Computed values

1. AuN2Ti4Zn (space group P-6m2, no. 187), recoil-free γ-ray resonance absorption by gold-197: r²SCAN QS(Au) -4.10 mm/s, principal component of the electric field gradient at the gold site -38.6 ×10²¹ V/m², asymmetry parameter of the electric field gradient at Au 0.00
2. Ir2PtZn8 (space group Cmmm, no. 65), recoil-free γ-ray resonance absorption by iridium-193: r²SCAN QS(Ir) -1.20 mm/s, principal component of the electric field gradient at the iridium site -6.88 ×10²¹ V/m², asymmetry parameter of the electric field gradient at Ir 0.92
3. Y8IrIn3 (space group P63mc), 193Ir Mössbauer spectrum: r²SCAN QS(Ir) 1.45 mm/s, principal component of the electric field gradient at the iridium site 9.38 ×10²¹ V/m², asymmetry parameter of the electric field gradient at Ir 0.00
4. Au4Zn (space group I4/m, no. 87), recoil-free γ-ray resonance absorption by gold-197: r²SCAN QS(Au) -0.54 mm/s, principal component of the electric field gradient at the gold site -4.80 ×10²¹ V/m², asymmetry parameter of the electric field gradient at Au 0.61
5. AuC3Sc4 (space group P63/mmc, no. 194), recoil-free γ-ray resonance absorption by gold-197: r²SCAN QS(Au) 1.92 mm/s, principal component of the electric field gradient at the gold site 18.1 ×10²¹ V/m², asymmetry parameter of the electric field gradient at Au 0.00
6. AuBa2Sn2Zn (space group P-6m2, no. 187), recoil-free γ-ray resonance absorption by gold-197: r²SCAN QS(Au) 3.02 mm/s, principal component of the electric field gradient at the gold site 28.5 ×10²¹ V/m², asymmetry parameter of the electric field gradient at Au 0.00
7. AuTa8 (space group I4/mmm, no. 139), recoil-free γ-ray resonance absorption by gold-197: r²SCAN QS(Au) 0.76 mm/s, principal component of the electric field gradient at the gold site 7.13 ×10²¹ V/m², asymmetry parameter of the electric field gradient at Au 0.00
8. BaIr2P2 (space group C2/c, no. 15), recoil-free γ-ray resonance absorption by iridium-193: r²SCAN QS(Ir) 2.93 mm/s, principal component of the electric field gradient at the iridium site 17.2 ×10²¹ V/m², asymmetry parameter of the electric field gradient at Ir 0.82
9. AuCaLaRh (space group Amm2, no. 38), recoil-free γ-ray resonance absorption by gold-197: r²SCAN QS(Au) 1.71 mm/s, principal component of the electric field gradient at the gold site 15.6 ×10²¹ V/m², asymmetry parameter of the electric field gradient at Au 0.46
10. Au2CuZn6 (space group C2/m, no. 12), recoil-free γ-ray resonance absorption by gold-197: r²SCAN QS(Au) 0.36 mm/s, principal component of the electric field gradient at the gold site 3.31 ×10²¹ V/m², asymmetry parameter of the electric field gradient at Au 0.28
11. InIrSe3 (space group C2/m), 193Ir Mössbauer spectrum: r²SCAN QS(Ir) -0.90 mm/s, principal component of the electric field gradient at the iridium site -5.52 ×10²¹ V/m², asymmetry parameter of the electric field gradient at Ir 0.61
12. PtIrTe6 (space group R-3), 193Ir Mössbauer spectrum: r2SCAN+rVV10 QS(Ir) -0.52 mm/s, principal component of the electric field gradient at the iridium site -3.40 ×10²¹ V/m², asymmetry parameter of the electric field gradient at Ir 0.00